Formula, Space group, System, Method, Remark, Result
NpPd5Al2, Fmmm, "neutral Pd vacancy (12-fold site), 32-atom cell", HSE06, -, electronic DOS in a window of about ±0.4 eV centered on the Fermi energy 0.242 states/eV per atom; total magnetic moment per cell 0.059 μB; highest spin moment of any atom 3.689 μB
PtNiCuAl3, "P3m1, trigonal", "Ag substituting for Cu (AgCu), 1/6 substitution", MS-PBEl, -, electronic DOS in a window of about ±0.4 eV centered on the Fermi energy 0.269 states/eV per atom
Ba6Os2N6O, "R-3, rhombohedral", -, r2SCAN, -, electronic DOS in a window of about ±0.4 eV centered on the Fermi energy 0.329 states/eV per atom; spin polarization near E_F 64.58 %; highest spin moment of any atom 0.459 μB
MnRhP, "P31m, trigonal", -, HSE06, -, electronic DOS in a window of about ±0.4 eV centered on the Fermi energy 0.356 states/eV per atom; spin polarization near E_F -18.79 %; highest spin moment of any atom 3.892 μB
gamma-molybdenum monocarbide, -, "B substituting for C (BC), 1/18 substitution", optB88-vdW, -, electronic DOS in a window of about ±0.4 eV centered on the Fermi energy 0.275 states/eV per atom
ZrWCoSi2, I-4m2, "Nb substituting for W, 1 in 5", PBEsol, -, electronic DOS in a window of about ±0.4 eV centered on the Fermi energy 0.863 states/eV per atom; spin polarization near E_F -15.56 %; total magnetic moment per cell 6.061 μB; highest spin moment of any atom 0.943 μB
V2RhPt, Cmmm, "neutral Pt-on-Rh antisite, 32-atom cell", r2SCAN, -, electronic DOS in a window of about ±0.4 eV centered on the Fermi energy 0.820 states/eV per atom
Mg2Ag3In, "Cmmm, orthorhombic", "neutral H at an interstitial site (H_i), calculated in a cell of 36 atoms", r2SCAN, -, electronic DOS in a window of about ±0.4 eV centered on the Fermi energy 0.202 states/eV per atom
Sr4ZnIn, "P4/mmm, tetragonal", "neutral vacant Sr site (VSr) (4-fold site), calculated in a cell of 24 atoms", PBEsol, doubtful: a label or description may not fit the structure that was computed, electronic DOS in a window of about ±0.4 eV centered on the Fermi energy 0.831 states/eV per atom
ErNiC2, "Amm2, orthorhombic", "Lu substituting for Er (LuEr), doped with 25% lutetium", PBEsol, -, electronic DOS in a window of about ±0.4 eV centered on the Fermi energy 1.011 states/eV per atom; spin polarization near E_F -75.98 %; total magnetic moment per cell 7.834 μB; highest spin moment of any atom 2.576 μB
LaGa3, "C2/m, monoclinic", "Al substituting for Ga (AlGa) (site 3 of 3), 1/24 substitution", r2SCAN, -, electronic DOS in a window of about ±0.4 eV centered on the Fermi energy 0.255 states/eV per atom
TiV3In2C2, "P3m1, trigonal", "neutral vacant vanadium site (Va_V) (site 1 of 3), calculated in a cell of 32 atoms", BLYP, -, electronic DOS in a window of about ±0.4 eV centered on the Fermi energy 0.624 states/eV per atom